Calculated properties

## monoclinic La4NiSn [P2_1/m, #11]
DFT (r2SCAN) results
number of 5s electrons per tin atom in filled states: 1.4
occupied Sn 5s band centre relative to E_F: -7.06 eV
number of 5p electrons per tin atom in filled states: 3.0
occupied Sn 5p band centre relative to E_F: -1.73 eV

## Cs2BaP2O7 [P21/c]
DFT (r2SCAN) results
number of 5p electrons per cesium atom in filled states: 6.0
centre of gravity of the occupied Cs 5p states with respect to the top of the valence band: -6.42 eV
number of 5p electrons per barium atom in filled states: 5.9
centre of gravity of the occupied Ba 5p states with respect to the top of the valence band: -10.29 eV
number of 3p electrons per phosphorus atom in filled states: 1.1
centre of gravity of the occupied P 3p states with respect to the top of the valence band: -4.65 eV

## tetragonal FrLiTe [P4/nmm, #129]
r2SCAN+rVV10 results
number of 5s electrons per tellurium atom in filled states: 1.8
centre of gravity of the occupied Te 5s states with respect to the top of the valence band: -9.56 eV
number of 5p electrons per tellurium atom in filled states: 5.3
centre of gravity of the occupied Te 5p states with respect to the top of the valence band: -0.95 eV

## monoclinic La3Au8Al3 [C2/m, #12]
DFT (r2SCAN) results
number of 5d electrons per lanthanum atom in filled states: 2.2
occupied La 5d band centre relative to E_F: -2.92 eV
number of 4f electrons per lanthanum atom in filled states: 0.2
occupied La 4f band centre relative to E_F: -2.48 eV
number of 5d electrons per gold atom in filled states: 9.6
occupied Au 5d band centre relative to E_F: -5.03 eV

## tetragonal Fr2GaCl5 [I4mm, #107]
r2SCAN+rVV10 results
number of 4s electrons per gallium atom in filled states: 0.9
centre of gravity of the occupied Ga 4s states with respect to the top of the valence band: -7.11 eV
number of 4p electrons per gallium atom in filled states: 1.5
number of 3p electrons per chlorine atom in filled states: 5.5
centre of gravity of the occupied Cl 3p states with respect to the top of the valence band: -1.26 eV

## hexagonal HfFeSi [P-62m, #189]
DFT (r2SCAN) results
number of 5d electrons per hafnium atom in filled states: 3.3
occupied Hf 5d band centre relative to E_F: -2.67 eV
number of 3d electrons per iron atom in filled states: 6.8
occupied Fe 3d band centre relative to E_F: -2.20 eV
number of 3p electrons per silicon atom in filled states: 3.1
occupied Si 3p band centre relative to E_F: -3.55 eV

## monoclinic Rb2NaBAs2 [C2/m, #12]
r2SCAN+rVV10 results
number of 4p electrons per rubidium atom in filled states: 6.0
centre of gravity of the occupied Rb 4p states with respect to the top of the valence band: -11.62 eV
number of 2p electrons per boron atom in filled states: 2.5
number of 4s electrons per arsenic atom in filled states: 1.6
centre of gravity of the occupied As 4s states with respect to the top of the valence band: -9.79 eV
number of 4p electrons per arsenic atom in filled states: 4.2

## In6GaSn [P-1]
DFT (r2SCAN) results
number of 4p electrons per gallium atom in filled states: 1.8
occupied Ga 4p band centre relative to E_F: -3.25 eV
number of 5s electrons per tin atom in filled states: 1.5
occupied Sn 5s band centre relative to E_F: -6.64 eV
number of 5p electrons per tin atom in filled states: 2.4
occupied Sn 5p band centre relative to E_F: -2.81 eV

## tetragonal KNa2ThF8 [I-4m2, #119]
DFT (r2SCAN) results
number of 3p electrons per potassium atom in filled states: 6.0
occupied K 3p band centre relative to E_F: -8.64 eV
number of 6d electrons per thorium atom in filled states: 1.1
occupied Th 6d band centre relative to E_F: -2.14 eV
number of 5f electrons per thorium atom in filled states: 0.6
occupied Th 5f band centre relative to E_F: -1.19 eV

## tetragonal Sc2Rh3In [P4/mmm, #123]
DFT (r2SCAN) results
number of 3d electrons per scandium atom in filled states: 1.7
occupied Sc 3d band centre relative to E_F: -2.64 eV
number of 4d electrons per rhodium atom in filled states: 8.5
occupied Rh 4d band centre relative to E_F: -2.74 eV
number of 5s electrons per indium atom in filled states: 1.0
occupied In 5s band centre relative to E_F: -6.82 eV

## YIn2GaS6 [C2/c]
r2SCAN+rVV10 results
number of 4d electrons per yttrium atom in filled states: 1.6
number of 5s electrons per indium atom in filled states: 0.9
centre of gravity of the occupied In 5s states with respect to the top of the valence band: -6.03 eV
number of 5p electrons per indium atom in filled states: 1.5
number of 4s electrons per gallium atom in filled states: 0.9
centre of gravity of the occupied Ga 4s states with respect to the top of the valence band: -7.57 eV

## orthorhombic Y3Ga2Al3 [Cmcm, #63]
DFT (r2SCAN) results
number of 4d electrons per yttrium atom in filled states: 2.1
occupied Y 4d band centre relative to E_F: -1.87 eV
number of 4s electrons per gallium atom in filled states: 1.0
occupied Ga 4s band centre relative to E_F: -7.04 eV
number of 4p electrons per gallium atom in filled states: 2.4
occupied Ga 4p band centre relative to E_F: -2.89 eV

## tetragonal Pb3SnTe4 [P4/mmm, #123]
r2SCAN+rVV10 results
number of 5s electrons per tellurium atom in filled states: 1.8
centre of gravity of the occupied Te 5s states with respect to the top of the valence band: -11.24 eV
number of 5p electrons per tellurium atom in filled states: 4.4
centre of gravity of the occupied Te 5p states with respect to the top of the valence band: -2.60 eV

## orthorhombic Pd2PtIn [Pmmn, #59]
DFT (r2SCAN) results
number of 4d electrons per palladium atom in filled states: 9.3
occupied Pd 4d band centre relative to E_F: -2.70 eV
number of 5d electrons per platinum atom in filled states: 9.1
occupied Pt 5d band centre relative to E_F: -2.70 eV
number of 5s electrons per indium atom in filled states: 1.1
occupied In 5s band centre relative to E_F: -6.40 eV

## rhombohedral Cs2Li2PuO6 [R-3m, #166]
DFT (r2SCAN) results
number of 5p electrons per cesium atom in filled states: 5.9
centre of gravity of the occupied Cs 5p states with respect to the top of the valence band: -6.60 eV
number of 6d electrons per plutonium atom in filled states: 1.7
centre of gravity of the occupied Pu 6d states with respect to the top of the valence band: -2.98 eV
number of 5f electrons per plutonium atom in filled states: 4.7
centre of gravity of the occupied Pu 5f states with respect to the top of the valence band: -2.15 eV

## cubic Cs2NaTlF6 [Fm-3m, #225]
DFT (r2SCAN) results
number of 2p electrons per fluorine atom in filled states: 5.7
centre of gravity of the occupied F 2p states with respect to the top of the valence band: -0.87 eV

## triclinic Pd7CuAu4 [P-1, #2]
DFT (r2SCAN) results
number of 4d electrons per palladium atom in filled states: 9.4
occupied Pd 4d band centre relative to E_F: -2.15 eV
number of 3d electrons per copper atom in filled states: 9.8
occupied Cu 3d band centre relative to E_F: -1.72 eV
number of 5d electrons per gold atom in filled states: 9.7
occupied Au 5d band centre relative to E_F: -4.00 eV

## RbCr4TiSe8 [C2/m]
DFT (r2SCAN) results
number of 4p electrons per rubidium atom in filled states: 6.0
occupied Rb 4p band centre relative to E_F: -12.23 eV
number of 3d electrons per chromium atom in filled states: 4.7
occupied Cr 3d band centre relative to E_F: -2.90 eV
number of 3d electrons per titanium atom in filled states: 2.7
occupied Ti 3d band centre relative to E_F: -2.79 eV

## monoclinic La5Sn2O12 [C2/m, #12]
DFT (r2SCAN) results
number of 5p electrons per tin atom in filled states: 0.9
occupied Sn 5p band centre relative to E_F: -3.21 eV
number of 2p electrons per oxygen atom in filled states: 4.8
occupied O 2p band centre relative to E_F: -1.31 eV

## trigonal V10Ga6N [P-31m, #162]
DFT (r2SCAN) results
number of 2p electrons per nitrogen atom in filled states: 4.1
occupied N 2p band centre relative to E_F: -5.80 eV

## Y2TiPt3Al4 [P-4m2]
DFT (r2SCAN) results
number of 3p electrons per aluminum atom in filled states: 2.3
occupied Al 3p band centre relative to E_F: -3.09 eV

## cubic CrPSe [P2_13, #198]
DFT (r2SCAN) results
number of 3d electrons per chromium atom in filled states: 4.8
centre of gravity of the occupied Cr 3d states with respect to the top of the valence band: -1.77 eV
number of 3p electrons per phosphorus atom in filled states: 3.6
centre of gravity of the occupied P 3p states with respect to the top of the valence band: -2.58 eV
number of 4p electrons per selenium atom in filled states: 4.4
centre of gravity of the occupied Se 4p states with respect to the top of the valence band: -3.40 eV

## tetragonal BaIr2Zn2 [I4/mmm, #139]
DFT (r2SCAN) results
number of 5p electrons per barium atom in filled states: 6.0
occupied Ba 5p band centre relative to E_F: -12.72 eV
number of 5d electrons per iridium atom in filled states: 8.4
occupied Ir 5d band centre relative to E_F: -2.21 eV
number of 3d electrons per zinc atom in filled states: 10
occupied Zn 3d band centre relative to E_F: -6.86 eV

## rhombohedral LiPb2MnO6 [R3, #146]
DFT (r2SCAN) results
number of 6s electrons per lead atom in filled states: 1.2
occupied Pb 6s band centre relative to E_F: -7.30 eV
number of 6p electrons per lead atom in filled states: 0.9
occupied Pb 6p band centre relative to E_F: -4.50 eV
number of 3d electrons per manganese atom in filled states: 4.8
occupied Mn 3d band centre relative to E_F: -3.98 eV